Computed values

[transition-state theory on PBEsol] Re monomer on Rh(111) (remark: the same calculation in r2SCAN+rVV10 missed its lab check on barriers): hop frequency per pathway in the easiest direction at 25 °C = 23000 s⁻¹, hop frequency per pathway in the easiest direction at 100 °C = 1e+06 s⁻¹, hop frequency per pathway in the easiest direction at 250 °C = 7.3e+07 s⁻¹, hop frequency per pathway in the easiest direction at 400 °C = 7.8e+08 s⁻¹
[transition-state theory on r2SCAN+rVV10] a single W adatom on Au(111) under 1.5% of biaxial tension (remark: not checked against measurements; the adatom is metastable, as it's lower once it enters or rearranges the surface): hop frequency per pathway in the easiest direction at 25 °C = 6.6e+10 s⁻¹